Simulation summary

r²SCAN run on Au [#225], decohesion between adjacent (110) planes, cut across the 1.46 Å interlayer gap finished: traction at a rigid opening displacement of 1.4 Å = 8.98 GPa, traction at a rigid opening displacement of 1.9 Å = 5.40 GPa, traction at a rigid opening displacement of 2.6 Å = 2.36 GPa, traction at a rigid opening displacement of 3.6 Å = 0.56 GPa